Calculated properties

1. gas-phase dissociative ionization e⁻ + Sn(tBu)(NMe2)2 → Sn(tBu)(NMe2) + NMe2⁺ (rearranged) + 2 e⁻: r²SCAN-D4//ωB97X-D3(BJ) (remark: not checked against measurements) thermochemical threshold energy at 0 K 7.18 eV